## AlH(CH₃)₂(a) → Al(CH₃)₂(a) + H(a) on the Al-terminated (110) face of Al₃Ta
harmonic transition-state theory on rev-vdW-DF2 results
remark: this method missed its lab check on barriers
log10 of the forward rate constant in s⁻¹ (200 °C): 7.3
log10 of the forward rate constant in s⁻¹ (300 °C): 8.5
log10 of the forward rate constant in s⁻¹ (400 °C): 9.4
log10 of the reaction probability per collision from the gas (300 °C): 0.0

## elementary step SiCH₃(ads) + H(ads) → CH₄(ads) + Si(ads) on Mo(110)
r²SCAN+rVV10//rev-vdW-DF2 results
remark: the same calculation in rev-vdW-DF2 missed its lab check; only an estimate, as no saddle converged
activation barrier from the separately adsorbed reactants: 1.57 eV

## Ru(0001) slab with an ordered (2×2) overlayer of O adatoms in threefold hcp positions (¼ monolayer), C atom (in C8H10O2Ru; bonded to 3 C and Ru; one of 2 alike) of the adsorbed product of the step Ru(dmbd)(CO)3 → Ru(dmbd)(CO)2* + CO* (dmbd = 2,3-dimethylbutadiene), coverage 0.99 per nm²
RPBE ΔSCF on r²SCAN+rVV10 geometries results
remark: its lab check passed, but had no case like this; the product may have lower forms
core-level C 1s binding energy (from the Fermi level, calibrated to one measured line): 284.48 eV

## HfO₂ (polar orthorhombic Pca2₁) doped with Pr on 6.25% of the cation sublattice and charge-balanced by vacancies on 1.56% of O sites, stress-free, one quasi-random Hf30Pr2O63 cell, single domain, axis 1 the long one and 3 along the polarization as counted from fluorite
PBEsol results
remark: not checked against measurements
elastic constant C44: 85 GPa
elastic constant C55: 79 GPa
elastic constant C66: 114 GPa